Simulation summary

We ran MACE-MPA-0 (machine-learned potential) on AgGaGeSe4 (space group I-4) and found that its elastic constant C44 is 22.68 GPa, its Poisson's ratio (Hill average) is 0.282, its longitudinal speed of sound in a polycrystal is 3.155 km/s, its transverse speed of sound in a polycrystal is 1.738 km/s and its elastic Debye temperature is 194.0 K.
When MgTl$_2$P$_2$ (space group P6$_3$/mmc) is calculated with PET-OMAD-S (machine-learned potential), the elastic constant C44 is 10.90 GPa, the Poisson's ratio (Hill average) is 0.330, the longitudinal speed of sound in a polycrystal is 3.268 km/s, the transverse speed of sound in a polycrystal is 1.648 km/s and the elastic Debye temperature is 191.2 K.
When V$_2$CoNi$_2$Si$_4$ (space group P3m1) is calculated with PET-OMat-S (machine-learned potential), the elastic constant C44 is 72.12 GPa, the Poisson's ratio (Hill average) is 0.359, the longitudinal speed of sound in a polycrystal is 6.439 km/s, the transverse speed of sound in a polycrystal is 3.022 km/s and the elastic Debye temperature is 425.0 K.
We ran MACE-MPA-0 (machine-learned potential) on TaW$_4$ZrN$_6$ (space group P$\bar{6}$m2) and found that its elastic constant C44 is 126.7 GPa, its Poisson's ratio (Hill average) is 0.314, its longitudinal speed of sound in a polycrystal is 6.148 km/s, its transverse speed of sound in a polycrystal is 3.202 km/s and its elastic Debye temperature is 488.0 K.
We ran vdW-DF2 on Sc3Al (space group Pm-3m) (on the lattice of Sc3Sn) and found that its elastic constant C44 is 36.24 GPa, its Poisson's ratio (Hill average) is 0.220, its longitudinal speed of sound in a polycrystal is 5.595 km/s, its transverse speed of sound in a polycrystal is 3.351 km/s and its elastic Debye temperature is 383.7 K.
We ran PET-OMat-S (machine-learned potential) on FeNiSi (space group P6$_3$/mmc) and found that its elastic constant C44 is 48.77 GPa, its Poisson's ratio (Hill average) is 0.349, its longitudinal speed of sound in a polycrystal is 6.117 km/s, its transverse speed of sound in a polycrystal is 2.942 km/s and its elastic Debye temperature is 441.6 K.
When Ca$_4$Ag$_4$Bi$_3$Sb (space group I4mm) is calculated with PET-OMAD-S (machine-learned potential), the elastic constant C44 is 17.18 GPa, the Poisson's ratio (Hill average) is 0.300, the longitudinal speed of sound in a polycrystal is 3.162 km/s, the transverse speed of sound in a polycrystal is 1.688 km/s and the elastic Debye temperature is 190.5 K.
We ran DFT-r2SCAN on IrRh$_6$Cd (space group P4/mmm) (on the lattice of IrRh6Zn) and found that its elastic constant C44 is 177.3 GPa, its Poisson's ratio (Hill average) is 0.292, its longitudinal speed of sound in a polycrystal is 6.071 km/s, its transverse speed of sound in a polycrystal is 3.291 km/s and its elastic Debye temperature is 456.4 K.
When W$_8$Re (space group I4/mmm) (on the lattice of Nb8Re) is calculated with PET-OMat-S (machine-learned potential), the elastic constant C44 is 99.66 GPa, the Poisson's ratio (Hill average) is 0.280, the longitudinal speed of sound in a polycrystal is 4.446 km/s, the transverse speed of sound in a polycrystal is 2.458 km/s and the elastic Debye temperature is 311.9 K.
When Ti$_3$Mo$_4$ (space group I4/mmm) is calculated with MACE-MPA-0 (machine-learned potential), the elastic constant C44 is 34.11 GPa, the Poisson's ratio (Hill average) is 0.358, the longitudinal speed of sound in a polycrystal is 5.788 km/s, the transverse speed of sound in a polycrystal is 2.722 km/s and the elastic Debye temperature is 361.1 K.
We ran DFT-PBEsol on MgIn$_2$HfO$_6$ (space group R$\bar{3}$) (remark: doubtful: the cells may differ in a second way, such as a distortion that only some of them made, so their differences needn't come from the stated change) and found that its elastic constant C44 is 70.57 GPa.
When Al4GaP5 (space group I-4) is calculated with GFN1-xTB (tight binding), the elastic constant C44 is 46.08 GPa, the Poisson's ratio (Hill average) is 0.262, the Vickers hardness (empirical estimate) is 5.467 GPa, the longitudinal speed of sound in a polycrystal is 6.630 km/s, the transverse speed of sound in a polycrystal is 3.764 km/s and the elastic Debye temperature is 447.3 K.
We ran DFT-PBEsol on L12 TaRh$_3$ (space group Pm$\bar{3}$m) and found that its elastic constant C44 is 210.3 GPa, its Poisson's ratio (Hill average) is 0.258, its longitudinal speed of sound in a polycrystal is 6.039 km/s, its transverse speed of sound in a polycrystal is 3.448 km/s and its elastic Debye temperature is 470.9 K.
When Ti$_2$TaMo (space group P4/mmm) is calculated with EAM (force field), the elastic constant C44 is 95.21 GPa, the Poisson's ratio (Hill average) is 0.320, the longitudinal speed of sound in a polycrystal is 5.238 km/s, the transverse speed of sound in a polycrystal is 2.695 km/s and the elastic Debye temperature is 349.2 K.
We ran PET-OMat-S (machine-learned potential) on Zr$_2$PtCo$_3$Si$_4$ (space group P$\bar{4}$m2) and found that its elastic constant C44 is 85.99 GPa, its Poisson's ratio (Hill average) is 0.310, its longitudinal speed of sound in a polycrystal is 6.012 km/s, its transverse speed of sound in a polycrystal is 3.151 km/s and its elastic Debye temperature is 433.7 K.
When ZrAu2Al (space group P63/mmc) is calculated with EAM (force field), the elastic constant C44 is 15.88 GPa, the Poisson's ratio (Hill average) is 0.432, the longitudinal speed of sound in a polycrystal is 3.297 km/s, the transverse speed of sound in a polycrystal is 1.144 km/s and the elastic Debye temperature is 142.1 K.
When NpIr$_2$Ge$_2$ (space group I4/mmm) is calculated with SevenNet-l3i5 (machine-learned potential), the elastic constant C44 is 16.47 GPa, the Poisson's ratio (Hill average) is 0.392, the longitudinal speed of sound in a polycrystal is 3.493 km/s, the transverse speed of sound in a polycrystal is 1.470 km/s and the elastic Debye temperature is 188.7 K.
When W$_2$CrMn (space group Fm$\bar{3}$m) is calculated with DFT-PBEsol, the elastic constant C44 is 121.4 GPa, the Poisson's ratio (Hill average) is 0.318, the longitudinal speed of sound in a polycrystal is 5.678 km/s, the transverse speed of sound in a polycrystal is 2.932 km/s and the elastic Debye temperature is 413.2 K.
We ran PET-OMat-S (machine-learned potential) on Mg$_2$CoAl (space group P6$_3$/mmc) (on the lattice of Mg2PtAl) and found that its elastic constant C44 is 37.21 GPa, its Poisson's ratio (Hill average) is 0.275, its longitudinal speed of sound in a polycrystal is 5.458 km/s, its transverse speed of sound in a polycrystal is 3.038 km/s and its elastic Debye temperature is 384.6 K.
We ran PET-OMAD-S+D3(BJ) (machine-learned potential) on In$_7$As$_5$Sb$_2$ (space group R3m) and found that its elastic constant C44 is 20.37 GPa, its Poisson's ratio (Hill average) is 0.319, its Vickers hardness (empirical estimate) is 3.420 GPa, its longitudinal speed of sound in a polycrystal is 3.825 km/s, its transverse speed of sound in a polycrystal is 1.974 km/s and its elastic Debye temperature is 214.1 K.
We ran SevenNet-0 (machine-learned potential) on CaInSeS (space group R3m) and found that its elastic constant C44 is 19.36 GPa, its Poisson's ratio (Hill average) is 0.316, its longitudinal speed of sound in a polycrystal is 3.959 km/s, its transverse speed of sound in a polycrystal is 2.053 km/s and its elastic Debye temperature is 232.5 K.
When SrZrP$_2$O$_8$ (space group P$\bar{3}$m1) is calculated with MACE-MPA-0+D3(BJ) (machine-learned potential), the elastic constant C44 is 46.44 GPa, the Poisson's ratio (Hill average) is 0.284, the longitudinal speed of sound in a polycrystal is 5.688 km/s, the transverse speed of sound in a polycrystal is 3.124 km/s and the elastic Debye temperature is 426.6 K.
When PtTiGeSi (space group P4mm) is calculated with MACE-MPA-0 (machine-learned potential), the elastic constant C44 is 63.92 GPa and the Poisson's ratio (Hill average) is 0.342.
We ran PET-OMat-S (machine-learned potential) on MnCuS$_2$ (space group R$\bar{3}$m) and found that its elastic constant C44 is 9.20 GPa and its Poisson's ratio (Hill average) is 0.355.